According to HSE06, trigonal SnVMoS<sub>6</sub> (space group No. 156) (at p = 4 GPa) has a computed band gap of 0.00 eV.

According to PET-OMat-S (machine-learned potential), monoclinic Mn<sub>2</sub>Fe<sub>2</sub>Al<sub>7</sub> (space group No. 12) has a shear modulus (Hill average) of 78.25 GPa, a Young's modulus (Hill average) of 194.3 GPa, a Poisson's ratio (Hill average) of 0.241, a longitudinal speed of sound in a polycrystal of 7.075 km/s, a transverse speed of sound in a polycrystal of 4.132 km/s and an elastic Debye temperature of 572.7 K.

According to rMS-RPBEl, orthorhombic NbVReMoB<sub>4</sub> (space group No. 38) (-0.5% biaxial strain parallel to (100)) has a computed band gap of 0.00 eV.

At the PBEsol level, rhombohedral Ga<sub>2</sub>Al<sub>2</sub>As<sub>3</sub>Sb (space group No. 160) (same cell size and shape as Ga<sub>2</sub>Al<sub>2</sub>P<sub>3</sub>Sb) shows a computed band gap of 0.25 eV.

At the PET-OMat-S (machine-learned potential) level, monoclinic CaZn<sub>2</sub>S<sub>3</sub> (space group No. 12) (remark: without LO-TO splitting) shows a highest zone-center phonon of 287 cm⁻¹.

According to HSE06, tetragonal Y<sub>2</sub>NbVO<sub>8</sub> (space group No. 119) (+1% biaxial strain parallel to (110)) has a volume of 14.0 Å³ per atom.

At the HSE06 level, rhombohedral CdRhF<sub>6</sub> (space group No. 148) (remark: doubtful: it includes the strain energy of another functional's geometry) shows a formation energy of -1.92 eV per atom.

At the mTASK level, orthorhombic Pb<sub>3</sub>CdSSe<sub>3</sub> (space group No. 44) shows an electron effective mass of 0.35 electron masses.